Calculated properties

crystal  system  functional  remark  smallest bonded Zn–F distance [angstrom]  length of the longest zinc–fluorine bond [angstrom]  r(Zn-O) [angstrom]  bond length between surface Zn and adsorbate F [angstrom]
fluorinated wurtzite ZnO(10-10), with 11.9 F per nm²  surface Zn atom (bonded to 2 F and O, and to F of the adsorbate; 1.2 Å below the adsorbate-free surface's top heavy atom; one of 2 alike) beside reacted ClF3 (split into ClF2 (on O and Zn) and F (on Zn)), coverage 0.75 per nm²  r2SCAN+rVV10  the surface is metastable, as it has a lower form; other products may be lower  1.90  1.91  1.96  1.99